Computed values

Task: estimate the GGA-PBE result for a neutral Ge-on-Si antisite (site 2 of 2) in SnSi2Ge3 (space group P3m1) (24-atom cell, from the pure elements).
Answer: E$_f$ -0.13 eV

Task: estimate the MACE-MPA-0 (machine-learned potential) result for a neutral vacancy on the carbon sublattice in hexagonal ScAlCO (space group P6$_3$mc) (32-site supercell, all Δμ = 0 relative to the elemental phases).
Answer: E$_f$ 2.18 eV

Task: estimate the GGA-PBEsol result for a neutral La vacancy in LaCu2In (space group Fm-3m) (32-atom cell, from the pure elements) (remark: doubtful).
Answer: E$_f$ 1.49 eV

Q: What does GGA-PBE give for a neutral H interstitial in HfZrGe2O8 (space group I-4) (24-atom cell, from the pure elements)?
A: The E$_f$ is 2.43 eV.

Task: estimate the r²SCAN result for a neutral phosphorus self-interstitial in rhombohedral GaBPAs (space group R3m) (28-site supercell, all Δμ = 0 relative to the elemental phases) (remark: doubtful: it includes the strain energy of another functional's geometry).
Answer: E$_f$ 1.83 eV

Task: estimate the GGA-PBEsol result for a neutral nickel antisite on the arsenic site in nickeline (NiAs) (space group P6$_3$/mmc) (32-atom supercell, As-rich conditions).
Answer: E$_f$ 2.03 eV

Task: estimate the MACE-MPA-0 (machine-learned potential) result for a neutral Ga vacancy (next to 8 Ga, 3 Nb and 1 V) in NbVGa6 (space group C2/m) (24-atom cell, from the pure elements).
Answer: E$_f$ 0.95 eV

Task: estimate the PET-OMAD-S (machine-learned potential) result for a neutral tungsten antisite on the silicon site in triclinic TaWCSi (space group P$\bar{1}$) (+1.2% biaxial strain in the (001) plane of the ordered structure, 24-atom supercell, referenced to the pure elements).
Answer: E$_f$ 1.85 eV

Task: estimate the GGA-PBEsol result for a neutral tellurium antisite on the antimony site in rhombohedral GeSb$_2$Te$_4$ (space group R$\bar{3}$m) (28-site supercell, all Δμ = 0 relative to the elemental phases).
Answer: E$_f$ 0.00 eV

Q: What does LAK give for a neutral vacancy on the tin sublattice in cubic Ba$_2$ZrSnO$_6$ (space group Fm$\bar{3}$m) (40-site supercell, all Δμ = 0 relative to the elemental phases) (remark: doubtful: it includes the strain energy of another functional's geometry)?
A: The E$_f$ is 12.09 eV.

Task: estimate the r²SCAN result for a neutral Hf vacancy in HfNbCrN3 (space group P3m1) (24-atom cell, from the pure elements) (remark: doubtful: it includes the strain energy of another functional's geometry).
Answer: E$_f$ -0.62 eV

Q: What does GGA-PBE give for a neutral vacancy on the indium sublattice (site 2 of 3) in rhombohedral ordered In$_{1.5}$Ga$_{0.5}$O$_3$ (space group R3) (40-site supercell, all Δμ = 0 relative to the elemental phases)?
A: The E$_f$ is 8.06 eV.

Q: What does GGA-PBEsol give for a neutral vacancy on the germanium sublattice (next to 3 Hf, 2 Si and 4 Ti) in triclinic HfTiSiGe (space group P1) (32-site supercell, all Δμ = 0 relative to the elemental phases)?
A: The E$_f$ is 2.47 eV.

Task: estimate the MACE-MPA-0 (machine-learned potential) result for a neutral lithium self-interstitial in monoclinic ordered Na$_{0.5}$Li$_{0.5}$Ga$_4$ (space group C2/m) (30-site supercell, all Δμ = 0 relative to the elemental phases).
Answer: E$_f$ -0.30 eV

Task: estimate the PET-MAD-S 1.6 (machine-learned potential) result for a neutral Ru interstitial in YRu2Si2 (space group I4/mmm) (25-atom cell, from the pure elements).
Answer: E$_f$ 3.06 eV

Task: estimate the GGA-PBE result for a neutral aluminum antisite on the yttrium site in trigonal YAl$_2$N$_3$ (space group P$\bar{3}$m1) (24-site supercell, all Δμ = 0 relative to the elemental phases).
Answer: E$_f$ 0.61 eV

Task: estimate the PET-OMat-S+D3(BJ) (machine-learned potential) result for a neutral Sb vacancy (6-fold site) in orthorhombic Sb2Se3 (space group Pnma) (40-atom cell, Sb-rich).
Answer: E$_f$ 2.11 eV

Task: estimate the GGA-PBEsol result for a neutral silicon antisite on the tin site in orthorhombic ordered Sn$_{0.25}$Si$_{0.75}$ (space group Cmcm) (32-atom supercell, Si-rich conditions).
Answer: E$_f$ 0.25 eV

Task: estimate the r2SCAN+D3(BJ)-ATM result for a neutral vacancy on the lanthanum sublattice in monoclinic Ba$_2$LaNbO$_6$ (space group C2/m) (40-site supercell, all Δμ = 0 relative to the elemental phases) (remark: doubtful: it includes the strain energy of another functional's geometry).
Answer: E$_f$ 12.62 eV

Task: estimate the PET-OMat-S (machine-learned potential) result for a neutral vacancy on the indium sublattice (next to 4 As) in trigonal InGaPAs (space group P3m1) (36-site supercell, all Δμ = 0 relative to the elemental phases).
Answer: E$_f$ 2.36 eV

Q: What does PBEsol+D3 give for neutral argon in an interstitial position in orthorhombic SrGa$_2$Se$_4$ (space group Cccm) (28-site supercell, all Δμ = 0 relative to the elemental phases) (remark: doubtful: it includes the strain energy of another functional's geometry)?
A: The E$_f$ is 0.31 eV.

Task: estimate the PET-OMat-S (machine-learned potential) result for a neutral sulfur self-interstitial in 3R-WS$_2$ (space group R3m) (36-atom supercell, W-rich conditions) (remark: doubtful: it includes the strain energy of another functional's geometry).
Answer: E$_f$ 5.88 eV

Task: estimate the PET-MAD-S 1.6 (machine-learned potential) result for a neutral vacancy on the nitrogen sublattice (site 1 of 2) in trigonal TaNbN (space group P31m) (27-site supercell, all Δμ = 0 relative to the elemental phases).
Answer: E$_f$ 3.46 eV

Q: What does DFT-LDA give for a neutral vacancy on the aluminum sublattice in trigonal AlSb (space group P3m1) (36-atom supercell at -0.75% equibiaxial strain parallel to (0001), Al-rich growth conditions) (remark: doubtful: it includes the strain energy of another functional's geometry)?
A: The E$_f$ is 2.58 eV.